Simulation summary

## polar Pca2₁ phase of ZrO2 with 12.5 cat.% Sc and compensating vacancies on 3.12% of O sites, (111) film at 0% biaxial strain, one quasi-random Zr28Sc4O62 cell, uniform polarization reversal with the polar and spacer layers swapping roles
r2SCAN+rVV10 results
remark: the polar phase is strongly distorted
volume per cation site (at the transition state): 33.80 Å³
theoretical band gap (at the transition state): 4.12 eV